Relaxed structures from a DFT study of Si on Hf's site next to a vacancy of O in HfO2 (Pca21); at a 3-fold site of O

They can include metastable forms, forms that only their symmetry keeps from distorting, and reference structures, such as a clean host or a free molecule. Many lattices were held, and may come from another functional. Learned potentials proposed many of the starting structures, and made any amorphous part.

A supercell with the defect (31 Hf, 63 O and 1 Si atoms), relaxed in r2SCAN:
95
Lattice="10.4922 0 0 0 5.0301 10.1176 5.2461 -10.0602 0" pbc="T T T"
Hf 5.407 -8.879 0.016
Hf 10.668 -8.884 0
Hf 8.047 -6.193 0.003
Hf 13.319 -6.214 -0.001
Hf 5.427 -3.842 0.015
Hf 8.034 -1.17 0.01
O 11.898 -5.223 1.244
O 6.641 -0.167 1.216
O 4.031 0.2 1.225
O 6.662 -5.234 1.263
O 4.038 -4.859 1.268
O 9.281 -4.807 1.26
O 1.397 -0.219 1.261
O 9.258 0.187 1.279
O 5.94 -7.906 1.828
O 8.614 -7.199 1.842
O 13.798 -7.21 1.847
O 11.192 -2.887 1.828
O 3.347 -2.216 1.752
O 8.56 -2.179 1.821
O 11.205 -7.906 1.85
O 5.963 -2.892 1.854
Hf 10.374 -6.161 2.409
Hf 5.064 -6.218 2.528
Hf 12.963 -3.844 2.526
Hf 10.316 -1.181 2.53
Hf 2.47 1.143 2.517
Hf 7.693 -3.873 2.56
Hf 5.07 -1.139 2.57
Hf 7.668 1.108 2.558
O 6.624 -0.384 3.678
O 3.693 0.001 3.656
O 11.706 -5.308 3.792
O 6.44 -5.243 3.81
O 9.117 -5.112 3.814
O 3.836 -4.836 3.797
O 1.167 -0.185 3.797
O 9.116 0.203 3.812
O 12.405 -2.888 4.338
O 9.75 -2.222 4.32
O 15.041 -7.193 4.357
O 7.23 -2.964 4.41
O 4.552 -2.187 4.353
O 2.009 2.153 4.358
O 7.17 2.093 4.522
Hf 10.675 -3.878 5.049
Hf 8.006 -1.15 5.03
Hf 13.32 -6.183 5.079
Hf 5.406 -3.842 5.06
Hf 2.795 -1.143 5.056
Hf 10.661 1.159 5.054
Hf 7.929 -6.194 5.155
Si 5.717 1.524 5.352
O 6.557 0.031 6.181
O 11.886 -5.217 6.311
O 9.233 -4.787 6.314
O 14.519 -4.841 6.329
O 11.838 -0.207 6.313
O 9.253 0.214 6.321
O 6.621 -5.195 6.352
O 3.919 0.181 6.35
O 0.727 2.196 6.848
O 11.16 -2.878 6.872
O 5.955 -2.796 6.855
O 3.325 -2.192 6.882
O 8.521 -2.081 6.93
O 5.989 2.24 6.909
O 3.325 2.906 6.902
O 8.581 2.885 6.915
Hf 5.029 -1.102 7.54
Hf 15.569 -6.196 7.614
Hf 10.289 -6.129 7.604
Hf 12.94 -3.853 7.594
Hf 7.677 -3.797 7.601
Hf 10.324 -1.16 7.585
Hf 2.469 1.149 7.554
Hf 7.736 1.175 7.607
O 11.71 -5.215 8.841
O 9.089 -4.8 8.838
O 6.485 -0.188 8.804
O 11.74 -0.187 8.837
O 6.462 -5.19 8.855
O 14.328 -4.827 8.863
O 3.863 0.224 8.874
O 9.117 0.215 8.859
O 7.177 -2.86 9.44
O 12.417 -2.858 9.401
O 4.555 -2.15 9.399
O 9.813 -2.129 9.438
O 1.924 2.181 9.393
O 7.184 2.156 9.424
O 4.569 2.887 9.396
O 9.803 2.884 9.419
Hf 10.693 1.195 10.095
Hf 2.807 3.863 10.111

A supercell with the defect (31 Hf, 63 O and 1 Si atoms), relaxed in HSE06:
95
Lattice="10.4922 0 0 0 5.0301 10.1176 5.2461 -10.0602 0" pbc="T T T"
Hf 5.406 -8.877 0.022
Hf 10.666 -8.881 0.007
Hf 8.047 -6.197 0.009
Hf 13.317 -6.218 0.01
Hf 5.425 -3.841 0.021
Hf 2.806 -1.172 0.001
Hf 8.034 -1.174 0.016
O 6.655 -0.154 1.214
O 4.044 0.188 1.228
O 6.675 -5.222 1.265
O 11.906 -5.214 1.251
O 4.049 -4.869 1.274
O 9.294 -4.816 1.26
O 1.409 -0.207 1.264
O 9.271 0.176 1.282
O 3.354 -2.227 1.741
O 5.949 -7.893 1.815
O 11.214 -7.894 1.841
O 8.626 -7.209 1.829
O 13.808 -7.22 1.835
O 5.971 -2.882 1.842
O 11.201 -2.875 1.813
O 8.568 -2.187 1.811
Hf 10.376 -6.158 2.411
Hf 5.064 -6.221 2.537
Hf 12.962 -3.839 2.534
Hf 10.317 -1.185 2.537
Hf 2.47 1.147 2.523
Hf 7.688 -3.867 2.564
Hf 5.069 -1.143 2.579
Hf 7.671 1.11 2.56
O 6.62 -0.377 3.677
O 3.676 -0.015 3.653
O 11.69 -5.296 3.797
O 6.426 -5.23 3.814
O 9.101 -5.13 3.813
O 3.821 -4.845 3.802
O 1.155 -0.172 3.799
O 9.107 0.193 3.813
O 7.251 -7.895 4.344
O 15.037 -7.198 4.347
O 12.394 -2.877 4.325
O 4.542 -2.197 4.341
O 9.741 -2.234 4.307
O 7.217 -2.953 4.398
O 7.177 2.103 4.507
Hf 8.004 -1.15 5.03
Hf 13.321 -6.184 5.089
Hf 10.676 -3.872 5.061
Hf 5.402 -3.835 5.07
Hf 2.792 -1.145 5.065
Hf 10.657 1.163 5.06
Hf 7.919 -6.192 5.165
Si 5.735 1.515 5.339
O 6.573 0.043 6.182
O 11.9 -5.202 6.314
O 14.531 -4.852 6.333
O 9.244 -4.799 6.315
O 11.841 -0.197 6.316
O 9.259 0.207 6.324
O 6.63 -5.181 6.357
O 3.912 0.159 6.368
O 5.962 -2.784 6.845
O 0.739 2.21 6.832
O 11.168 -2.865 6.86
O 3.332 -2.212 6.868
O 8.53 -2.093 6.914
O 6.003 2.257 6.885
O 3.336 2.895 6.884
O 8.594 2.875 6.903
Hf 15.57 -6.2 7.62
Hf 10.288 -6.138 7.609
Hf 12.938 -3.851 7.604
Hf 7.677 -3.79 7.609
Hf 10.32 -1.161 7.589
Hf 5.02 -1.109 7.553
Hf 2.47 1.149 7.558
Hf 7.733 1.181 7.611
O 11.693 -5.203 8.843
O 9.074 -4.814 8.84
O 6.47 -0.175 8.805
O 11.726 -0.175 8.839
O 6.448 -5.179 8.858
O 14.315 -4.839 8.866
O 3.848 0.213 8.884
O 9.102 0.204 8.861
O 7.167 -2.848 9.428
O 12.407 -2.846 9.392
O 4.542 -2.161 9.389
O 9.802 -2.14 9.423
O 1.914 2.193 9.38
O 7.172 2.168 9.412
O 4.559 2.875 9.382
O 9.793 2.872 9.406
Hf 10.693 1.2 10.098

A supercell with the defect (31 Hf, 63 O and 1 Si atoms), relaxed in PBEsol:
95
Lattice="10.4922 0 0 0 5.0301 10.1176 5.2461 -10.0602 0" pbc="T T T"
Hf 5.408 -8.882 0.015
Hf 8.047 -6.191 0.002
Hf 5.43 -3.842 0.015
Hf 8.035 -1.167 0.01
O 11.899 -5.221 1.247
O 6.639 -0.169 1.227
O 4.03 0.201 1.23
O 6.661 -5.235 1.273
O 4.036 -4.856 1.271
O 9.279 -4.802 1.262
O 1.397 -0.221 1.266
O 9.258 0.189 1.284
O 5.94 -7.908 1.827
O 11.203 -7.905 1.848
O 8.615 -7.196 1.839
O 13.798 -7.208 1.844
O 11.193 -2.888 1.824
O 3.349 -2.212 1.752
O 8.56 -2.175 1.822
O 5.964 -2.891 1.853
Hf 10.373 -6.155 2.404
Hf 5.062 -6.218 2.527
Hf 12.963 -3.844 2.525
Hf 10.315 -1.181 2.528
Hf 2.47 1.143 2.514
Hf 7.691 -3.871 2.56
Hf 5.07 -1.136 2.568
Hf 7.666 1.111 2.563
O 6.614 -0.374 3.696
O 3.699 0.009 3.662
O 11.703 -5.307 3.796
O 6.438 -5.244 3.816
O 9.117 -5.111 3.817
O 3.835 -4.837 3.802
O 1.172 -0.189 3.803
O 9.117 0.202 3.817
O 12.405 -2.89 4.337
O 4.549 -2.187 4.349
O 9.75 -2.224 4.316
O 15.04 -7.194 4.354
O 7.227 -2.963 4.409
O 2.01 2.152 4.355
O 7.166 2.092 4.514
Hf 10.675 -3.881 5.046
Hf 8.012 -1.152 5.031
Hf 13.316 -6.19 5.076
Hf 5.403 -3.844 5.06
Hf 2.797 -1.145 5.053
Hf 10.666 1.16 5.053
Hf 7.926 -6.19 5.154
Si 5.693 1.486 5.351
O 6.566 0.009 6.203
O 11.883 -5.222 6.316
O 9.231 -4.786 6.319
O 14.516 -4.841 6.334
O 11.846 -0.206 6.319
O 3.937 0.189 6.345
O 9.259 0.212 6.326
O 6.618 -5.196 6.358
O 0.732 2.196 6.845
O 11.163 -2.88 6.868
O 5.954 -2.803 6.856
O 3.328 -2.187 6.881
O 8.525 -2.083 6.928
O 5.988 2.232 6.914
O 3.331 2.903 6.893
O 8.583 2.883 6.911
Hf 5.034 -1.105 7.543
Hf 15.567 -6.196 7.612
Hf 10.291 -6.131 7.601
Hf 12.939 -3.854 7.591
Hf 7.677 -3.799 7.6
Hf 10.326 -1.16 7.585
Hf 2.473 1.148 7.552
Hf 7.735 1.174 7.607
O 11.713 -5.217 8.849
O 9.092 -4.801 8.843
O 6.486 -0.19 8.818
O 11.743 -0.189 8.842
O 6.464 -5.194 8.86
O 14.33 -4.825 8.867
O 3.865 0.223 8.876
O 9.119 0.214 8.864
O 7.178 -2.862 9.439
O 12.417 -2.859 9.397
O 4.556 -2.15 9.398
O 9.814 -2.127 9.436
O 1.925 2.179 9.389
O 7.186 2.155 9.426
O 4.568 2.887 9.393
O 9.801 2.885 9.417
Hf 10.67 -3.853 10.116
Hf 13.321 -1.184 10.114
Hf 10.695 1.195 10.091
Hf 2.809 3.864 10.109

A supercell with the defect (31 Hf, 63 O and 1 Si atoms), relaxed in RPBE:
95
Lattice="10.4922 0 0 0 5.0301 10.1176 5.2461 -10.0602 0" pbc="T T T"
Hf 5.409 -8.883 0.011
Hf 5.434 -3.844 0.008
Hf 8.038 -1.166 0.002
O 11.889 -5.238 1.239
O 6.623 -0.188 1.22
O 4.014 0.214 1.221
O 6.648 -5.251 1.26
O 4.024 -4.843 1.259
O 9.267 -4.797 1.261
O 1.382 -0.237 1.258
O 9.241 0.203 1.277
O 3.333 -2.194 1.778
O 8.549 -2.167 1.838
O 5.926 -7.93 1.855
O 11.18 -7.932 1.872
O 8.594 -7.181 1.871
O 13.777 -7.193 1.869
O 5.952 -2.912 1.874
O 11.177 -2.908 1.853
Hf 10.373 -6.17 2.41
Hf 5.061 -6.22 2.518
Hf 12.964 -3.849 2.522
Hf 10.312 -1.178 2.522
Hf 2.476 1.137 2.511
Hf 7.696 -3.88 2.556
Hf 5.075 -1.134 2.559
Hf 7.657 1.11 2.567
O 6.624 -0.391 3.689
O 3.744 0.048 3.673
O 6.46 -5.269 3.803
O 11.718 -5.323 3.789
O 9.14 -5.094 3.817
O 3.851 -4.832 3.792
O 1.195 -0.209 3.793
O 9.129 0.215 3.81
O 9.766 -2.205 4.34
O 15.047 -7.189 4.376
O 7.25 -2.985 4.432
O 12.427 -2.905 4.364
O 4.568 -2.175 4.37
O 2.028 2.126 4.384
O 7.133 2.08 4.535
Hf 5.409 -3.856 5.048
Hf 10.676 -3.881 5.037
Hf 8.009 -1.152 5.031
Hf 2.812 -1.136 5.04
Hf 10.673 1.154 5.047
Hf 7.952 -6.205 5.141
Hf 13.308 -6.199 5.067
Si 5.626 1.514 5.365
O 6.537 -0.001 6.184
O 6.612 -5.221 6.341
O 11.871 -5.238 6.308
O 9.224 -4.773 6.311
O 14.502 -4.824 6.324
O 11.848 -0.221 6.311
O 3.962 0.237 6.31
O 9.249 0.22 6.316
O 11.149 -2.897 6.893
O 5.938 -2.824 6.873
O 3.312 -2.145 6.908
O 0.709 2.17 6.874
O 5.953 2.207 6.94
O 3.313 2.923 6.926
O 8.56 2.899 6.932
O 8.505 -2.062 6.958
Hf 5.048 -1.096 7.524
Hf 2.475 1.15 7.548
Hf 15.567 -6.196 7.605
Hf 10.297 -6.122 7.598
Hf 7.677 -3.806 7.59
Hf 12.946 -3.849 7.58
Hf 10.331 -1.16 7.583
Hf 7.732 1.166 7.59
O 6.481 -5.209 8.848
O 11.735 -5.228 8.838
O 9.109 -4.784 8.835
O 6.505 -0.208 8.805
O 11.759 -0.203 8.834
O 14.347 -4.81 8.857
O 3.884 0.236 8.855
O 9.133 0.23 8.854
O 12.435 -2.875 9.418
O 4.579 -2.132 9.42
O 7.202 2.138 9.438
O 1.944 2.158 9.413
O 4.586 2.907 9.421
O 9.822 2.904 9.441
O 7.197 -2.884 9.462
O 9.835 -2.108 9.464
Hf 10.672 -3.856 10.11
Hf 8.048 -1.161 10.113
Hf 13.324 -1.18 10.104
Hf 10.693 1.19 10.092
Hf 2.808 3.865 10.103
